Formula & System & Method & Remark & ¹⁷O C_Q [MHz] \\
\hline
amorphous-phase InGaZnO4 & O atom (bonded to 1 In and 2 Ga; 3.57 Å from the defect) at interstitial H (charge -1; as a hydroxyl; nearest metals Zn at 2.4 Å, Ga at 2.5 Å, Ga at 2.5 Å, In at 2.7 Å and Zn at 3.2 Å) & LAK on r2SCAN geometries & such values missed their lab check; a learned potential made the glass; metals trap two of the electrons, and in HSE06 such forms are almost never as stable as charge +1; includes a lasting rearrangement of the glass & 3.86 \\